First-principles data

We ran DD-r2SCAN on the Sr–W complex (Sr_Hf–W_Hf) in monoclinic HfO2 (lowest formation energy configuration for each q) (remark: the supercell may bias an open shell's anisotropy; not checked against measurements) and found that its min eig(P_ij), elastic dipole tensor, q = -1, E_F − E_VBM = 0 (positive for expansion) is 5.9 eV, its middle eigenvalue of the elastic dipole tensor, charge state -1, E_F at the valence band maximum (positive for lattice expansion) is 11.3 eV and its largest eigenvalue of the defect force-dipole tensor at charge -1, with the Fermi level at the valence band edge (positive when the defect expands the lattice) is 17.2 eV.

We ran r2SCAN on a Si vacancy near the interface of pseudomorphic Si0.5Ge0.5 on Si(001) (3.4 Å into the Si from interface 1) (remark: one site in one model; the defect moves or rebonds away from this site; the same calculation in HSE06 missed its lab check) and found that its E(0/-1) − E_V, with E_V of Si0.5Ge0.5 is 0.02 eV and its E(-1/-2) − E_V, with E_V of Si0.5Ge0.5 is 0.16 eV.

We ran rev-vdW-DF2 on the reaction WCl6* → WCl5* + Cl* on Si-terminated tetragonal WSi2(112) precovered with 3.2 N(CH3)2 per nm² (1.24 nm² cell) (remark: this method missed its lab check on clean surfaces' barriers) and found that its transition-state destabilization relative to the clean surface, both energies referenced to the gas (positive = less stable) is 0.18 eV.

We ran r2SCAN on HSE06 geometries on the Ca–Mn complex (Ca_Ga–Mn_Ga) in GaN (-1 charge state, spin-2, near-Cs symmetry) and found that its total calcium spin population is 0.00 electrons, its total gallium spin population is 0.12 electrons, its total manganese spin population is 3.68 electrons and its total nitrogen spin population is 0.19 electrons.

When scission of Si3H8* into SiH3SiH2* and SiH3* on Si-terminated TiSi2 (111) in the C54 structure, precovered with 4.4 CH3CH(CH3)O per nm² (lateral cell area: 1.36 nm²) is calculated with rev-vdW-DF2 (remark: this method missed its lab check on clean surfaces' barriers; the layer has a lower arrangement that the search missed; the saddle has no imaginary mode on a rigid slab; the surface itself rearranges; counts from the reactant's rearranged layer; the top may be too high, as its layer is in a higher form than the reactant's; the search may have missed a lower arrangement of the layer; it binds differently on the clean surface), the transition-state destabilization relative to the clean surface, both energies referenced to the gas (positive = less stable) is 2.62 eV.

We ran HSE06 on O interstitial near the amorphous La2O3/amorphous SiO2 interface (a-La2O3 side, 3.2 Å from interface 1, nearest neighbors 4 La and 1 O (q = +2), 4 La (q = -2)) (remark: one site in one model; a metastable level; includes a wider rearrangement of the stack; the defect moves or rebonds away from this site; not converged with the cell's size; this method missed its lab check) and found that its E_t − E_v (+1/0), a-SiO2 is 3.21 eV and its E_C − E_t (+1/0, a-SiO2) is 4.27 eV.

When a-SiO2 of ordinary density, built by bond switching, containing one interstitial Ir atom (q = 0 e, averaged over the simulation cells) is calculated with r2SCAN (remark: the glass is a bond-switching model), the Q_Bader(Ir) at the initial minimum of the migration path is -0.16 e, the total magnetization at the starting point of the migration path is 1 Bohr magnetons, the NN distance of Ir (initial state, IS, of the migration path) is 1.90 Å and the strain energy of the glass in the initial state of migration is 5.26 eV.

When cyclo[C(O)CCH2CHCHCHCHCH] adsorbed on Rh(100) is calculated with r2SCAN+rVV10//rev-vdW-DF2 (remark: the same calculation in rev-vdW-DF2 missed its lab check), the ΔE_f (vs. H2O(g), CH4(g), H2(g)) is 8.07 eV.

We ran HSE06 on an O vacancy with added NH near the interface of amorphous SiO2 on amorphous InGaZnO4 (0.3 Å into the amorphous SiO2 from interface 1) (remark: one site in one model; the passivant doesn't stay bonded at the defect; not checked against measurements) and found that its E_B vs. free NH radical, positive if bound, constant charge +1 is 5.24 eV.

When 1T-SnS2 monolayer, free-standing, with adjacent upper-face and lower-face S vacancies at minimum separation and one Pb atom is calculated with RPBE on r2SCAN+rVV10 geometries (remark: the same calculation in r2SCAN+rVV10 missed its lab check), the E_sheet + E_free atom − E_sheet+atom at the most stable site is 2.69 eV, the E_TS − E_free atom for penetration through the sheet is -1.16 eV, the energy of the lowest-energy site referenced to the adatom on the pristine sheet is -0.85 eV and the energy relative to an adatom on the pristine sheet at the transition state for passing through is 0.68 eV.

When the step along [1-10] on the (110) surface of MoSi2 (C11b structure, unreconstructed single-layer step on the vicinal (3 3 -2) surface, 11.7 Å terraces, third-lowest-energy edge termination (PBEsol, midway chemical potentials), least-coordinated atom Mo with 5 neighbours, 1 Si atom per period short of bulk plus terraces) is calculated with PBEsol (remark: the same calculation in r2SCAN+rVV10 missed its lab check), the step energy per repeat unit at the midpoint of the pure-element chemical potential limits is 1531 meV, the step line energy at the midpoint of the chemical potential range bounded by the pure elements is 339.3 meV/Å, the ledge energy per edge period in equilibrium with a pure molybdenum reservoir is 1079 meV and the ledge energy per edge period in equilibrium with a pure silicon reservoir is 1984 meV.

We ran r2SCAN on a Ga atom (bonded to 4 O; 3.20 Å from the defect) at an O vacancy holding one H (charge +1; as H on metal; the missing O was bonded to 2 In and 1 Ga; nearest metals In at 2.0 Å, Ga at 2.0 Å, In at 2.1 Å, Ga at 3.2 Å and Zn at 3.6 Å) in amorphous indium gallium zinc oxide with an atomic ratio of In:Ga:Zn = 2:1:2 (remark: not checked against measurements; a learned potential made the glass; includes a lasting rearrangement of the glass; without the cell's charged background, about 0.2 eV higher per unit of positive charge; with the core hole its sign may differ) and found that its initial-state Ga 1s core-level binding energy shift relative to the Ga average in the defect-free film is -0.10 eV and its ΔE_B(Ga 1s, initial state) with respect to the same site in the defect-free cell is -0.18 eV.

We ran TASK on r2SCAN geometries on titanium-doped germanium (Fd-3m) with a substitutional dopant concentration of 3.4×10²⁰ cm⁻³ (0.781 at.%) (non-SOC calculation, ordered array of neutral impurities, host at its undoped r2SCAN lattice constants, conduction band edge defined at L) (remark: not checked against measurements) and found that its centre of the Ti d level in the conduction band measured from the top of the valence band is 1.07 eV, its lower edge of the resonant Ti d level in the CB with respect to the VBM is 0.74 eV, its maximum energy of the Ti d band within the conduction band (VBM = 0) is 1.88 eV, its fractional occupation of the Ti d level in the conduction band is 0.0 % and its Ti contribution to the Ti d-derived level in the conduction band is 64 %.

When the surface reaction CH3CH(CH3)NCHCHNC(CH3)CH3_ads → CH3C(CH3)NCHCH_ads + CH3CH(CH3)N_ads on Ni2Al3(10-11), Al termination is calculated with harmonic transition-state theory on r2SCAN+rVV10//rev-vdW-DF2 (remark: the same calculation in rev-vdW-DF2 missed its lab check on barriers), the log₁₀ of the forward rate constant k_f (s⁻¹) at 200 °C is 0.8, the log₁₀ of the forward rate constant k_f (s⁻¹) at 300 °C is 3.0, the log₁₀ of the forward rate constant k_f (s⁻¹) at 400 °C is 4.5 and the log10 k_b (s⁻¹ per site, unit coverages) at 300 °C is -3.3.

When polar Pca2₁ ZrO2 containing Ba on 6.25% of cation sites together with compensating O-site vacancies on 3.12% of O sites (0% biaxially strained (111) film, disorder represented by a single Zr30Ba2O62 SQS, concerted polarization flip along the tetragonal pathway) is calculated with HSE06 on r2SCAN+rVV10 geometries (remark: not checked against measurements; the tetragonal structure is distorted; the reversed state isn't stable), the activation energy to reach the tetragonal phase is 26.5 meV per formula unit.

We ran HISS on a substitutional Zn impurity at the Y site in cubic Y2O3 in Ia-3 (6-fold O-coordinated Y site, mean distance 2.28 Å, total magnetic moment 3 μB for q = +2 and 2 μB for q = +1, metastable configuration for q = +2) (remark: the same atoms are lower as another defect; such values missed their lab check) and found that its relaxation energy in charge state +2, from the equilibrium geometry of charge state +1 is 1.03 eV, its Huang–Rhys factor in charge state +2, starting from the geometry of charge state +1 is 28, its effective phonon energy at charge +2, +2/+1 configuration coordinate is 31 meV, its relaxation energy in charge state +1, from the equilibrium geometry of charge state +2 is 1.50 eV, its Huang–Rhys factor in charge state +1, starting from the geometry of charge state +2 is 38 and its effective phonon energy at charge +1, +2/+1 configuration coordinate is 36 meV.

We ran r2SCAN on a single interstitial Ir atom in a-Si4O5N2 (averaged over cells with only the lowest-energy site of each counted) (remark: not checked against measurements; a learned potential made the glass; inside a band) and found that its transition level ε(+3/+2) measured from the VBM is -0.75 eV and its transition level ε(+2/+1) measured from the VBM is -0.03 eV.

When an O atom (neighbours Ga at 1.81 Å (which has 4 O), Ga at 1.89 Å (4 O), Zn at 1.95 Å (4 O); 3.24 Å from the defect) at an O vacancy with one H 2.4 Å away (charge -1; as H on metal; the missing O was bonded to 1 In, 1 Ga and 2 Zn; the metals nearest to the vacant site are Zn at 1.5 Å, Zn at 1.6 Å, In at 2.0 Å, Ga at 3.0 Å and Ga at 3.6 Å) in amorphous indium gallium zinc oxide with an atomic ratio of In:Ga:Zn = 1:1:2 is calculated with HSE06 on r2SCAN geometries (remark: such values missed their lab check; a learned potential made the glass; it may ionize in a larger cell; metals trap two of the electrons, and in HSE06 such forms are almost never as stable as charge +1; includes a lasting rearrangement of the glass; the sign means little, as η is near 1), the ¹⁷O quadrupolar coupling constant C_Q is -4.66 MHz and the electric-field-gradient (EFG) asymmetry η is 0.98.

We ran DD-PBE0 on HSE06 geometries on the N–S complex (N_As–S_As) in GaAs (charge 0, spin 1/2, about Cs symmetry, nucleus: Ga with 1 S at 2.42 Å and 3 As at 2.44 to 2.45 Å, 4.46 Å from the atom with the most spin) (remark: this charge is never the stable one; probably depends on the cell's size; rough, as it's sensitive to the k-mesh; the isotropic part lacks core polarization) and found that its isotropic hyperfine parameter a(⁶⁹Ga) is 176 MHz and its ⁶⁹Ga anisotropic hyperfine parameter b (A∥ = a + 2b) is 4.91 MHz.

When an O atom (in a molecule with no bond to the surface; bonded to C; one of 3 alike) of intact adsorbed tricarbonyl(1,3-cyclohexadiene)ruthenium on hydroxylated α-Al2O3(0001) (15.3 bridging OH/nm²) (coverage 0.73 × 10¹⁴ cm⁻²) is calculated with PBEsol ΔSCF on r2SCAN+rVV10 geometries (remark: not checked against measurements), the core-level O 1s binding-energy shift (relative to O bonded to C in gaseous Ru(chd)(CO)3) is -0.92 eV.

When the AlI3* → AlI2* + I* step on Al-terminated Al3Ti(110) at a CH3CH(CH3)O precoverage of 3.6 nm⁻² (lateral cell area: 1.4 nm²) is calculated with harmonic transition-state theory on r2SCAN+rVV10//rev-vdW-DF2 (remark: the same calculation in rev-vdW-DF2 missed its lab check on clean surfaces' barriers; the layer rearranges into a higher form than its reference, and a lower one may exist; an adsorbed state may be short-lived; it may split as it lands; the saddle has no imaginary mode on a rigid slab; may be too fast, as any rise to the separated fragments isn't counted), the log₁₀ of the forward rate constant k_f (s⁻¹) at 200 °C is 11.9, the log₁₀ of the forward rate constant k_f (s⁻¹) at 300 °C is 11.8 and the log₁₀ of the forward rate constant k_f (s⁻¹) at 400 °C is 11.8.

When an adatom of Ni on free-standing monolayer WS2 (2H) under 2% biaxial tension is calculated with HSE06 (remark: such sites, shapes and spins missed their lab check), the height of the Ni atom above the outermost atomic plane (q = 0) is 0.95 Å and the Bader (QTAIM) charge of the Ni atom, q = 0 is 0.29 e.

We ran transition-state theory on rev-vdW-DF2//r2SCAN+rVV10 on the reaction Si2H6(g) + Cl* → SiH3* + SiH3Cl(g) (exchange with a surface group; the two bonds swap partners) at a surface Sn atom next to Ge on Ge(001)-(2×1)-Cl surface (lateral cell area of 2.56 nm²) (remark: not checked against measurements) and found that its lg(r/s⁻¹) per free surface site, gas → TS, 1 Torr, 300 °C is -12.3, its lg(r/s⁻¹) per free surface site, gas → TS, 1 Torr, 400 °C is -10.2, its lg(r/s⁻¹) per free surface site, gas → TS, 1 Torr, 500 °C is -8.7, its log10 k_ads→TS (k in s⁻¹) at 300 °C is -2.9, its log10 k_ads→TS (k in s⁻¹) at 400 °C is -0.6 and its log10 k_ads→TS (k in s⁻¹) at 500 °C is 1.1.

We ran r2SCAN on a substitutional Ru impurity at the Ti site in rutile TiO2 (net magnetization 3 μB (q = +1), 2 μB (q = 0), metastable geometry for q = +1) (remark: depends on the cell's size) and found that its ΔQ in the one-dimensional configuration coordinate diagram (+1/0) is 1.52 amu^½ Å and its largest shift in atomic position between the relaxed +1 and 0 charge states is 0.09 Å.

When a substitutional Sc impurity at the Si site adjacent to a substitutional vanadium impurity at the Si site in 4H-SiC in P63mc (4H host, spin-1/2 pair with charge +1 on two quasi-cubic silicon sites, roughly C1 symmetry) is calculated with PBEsol on HSE06 geometries, the total carbon spin population is 0.85 electrons, the total scandium spin population is 0.08 electrons, the total silicon spin population is 0.07 electrons and the total vanadium spin population is 0.00 electrons.

We ran PBE0-D3(BJ)/SMD//B3LYP-D4 on the aqueous cleavage of the Si-O bond of Si(OH)3-OH by H3PO4 (4 further explicit waters, etchant at 1 mol/L, an alternative to the lowest path found, associative path) (remark: this method missed its lab check) and found that its ΔG‡(25 °C, largest rise from reactants or any earlier minimum) is 67.5 kJ mol⁻¹.

We ran RPBE on r2SCAN geometries on vacancy-mediated Rh diffusion in RuSi in Pm-3m (substitutional on the Ru site, paired with a Ru vacancy, chemical potentials limited by the elemental phases or spontaneous vacancy formation, competing compounds neglected) (remark: the same calculation in r2SCAN missed its lab check; an upper bound; sensitive to the numerical settings; diffusion in real samples may be far faster) and found that its Q with thermal equilibrium vacancies (Ru-rich limit) is 4.62 eV and its Q with thermal equilibrium vacancies (Si-rich limit) is 4.15 eV.

We ran HSE06-D3(BJ)//r2SCAN+rVV10 on the etch step (*Si)(*SiH)Si(OH)2 + H2O(g) + NH3(g) → (*SiH)Si(OH)3 + *SiH + NH3(g) (H2O breaking the Si-Si back bond, with NH3 as the proton's relay; once the site has reacted with 1 H2O) on H-Si(110) surface with each top Si atom singly terminated (1.25 nm² slab model) (remark: its k-points omit Γ, so the gap may be too wide) and found that its calculated band gap of the thin slab before the reaction step, including surface states is 2.48 eV, its slab HOMO energy vs. vacuum before the reaction step is -5.43 eV, its lowest unoccupied orbital energy of the initial slab on the absolute vacuum scale is -2.95 eV, its calculated post-step slab gap (thin slab, incl. surface states, free of gaseous products) is 2.55 eV, its highest occupied eigenvalue of the reacted slab, referenced to the vacuum level, with no gas-phase products present is -5.62 eV and its position of the slab's lowest empty electronic level after the step and loss of any gaseous product (vacuum level set to zero) is -3.07 eV.

When a substitutional Na impurity at the Al site in AlN (charge +1, spin 3/2, about C3v symmetry, nucleus: Na with 4 N at 2.19 to 2.22 Å, part of the defect, 2.19 Å from the atom with the most spin) is calculated with PBEsol on HSE06 geometries, the ²³Na nuclear quadrupole coupling constant is -0.62 MHz and the atomic spin population (Voronoi partitioning) is 0.076 electrons.

We ran G0W0 from r2SCAN + r2SCAN relaxation energies on a substitutional Se impurity at the O site in paratellurite (TeO2) (remark: the host's gap may be too narrow; not converged with the cell's size; not checked against measurements) and found that its transition level ε(+2/0) measured from the VBM is 1.62 eV.

We ran HSE06 ΔSCF on r2SCAN+rVV10 geometries on a C atom (in a molecule with no bond to the surface; bonded to 3 H and N; one of 6 alike) of intact adsorbed HfCp(NMe2)3 on β-Si3N4(0001) with 6.0 NH2 and 6.0 NH per nm² (coverage 0.67 per nm²) (remark: its lab check passed, but had no case like this) and found that its binding energy E_b of the carbon 1s level with respect to the vacuum level of the surface without adsorbates (calibrated to one measured line) is 290.17 eV.

When a surface Ag atom (bonded to H and 9 Ag; 0.1 Å above the adsorbate-free surface's top heavy atom; one of 3 alike) beside the adsorbed product of the step H2O → OH* + H* (H2O dissociates at a bond to H) on pristine silver (111) substrate (coverage 0.87 × 10¹⁴ cm⁻²) is calculated with r2SCAN+rVV10 (remark: the product may have lower forms), the interatomic distance between bonded Ag and H atoms is 1.92 Å, the shortest Ag-Ag bond distance is 2.85 Å and the largest bond length d(Ag–Ag) is 2.94 Å.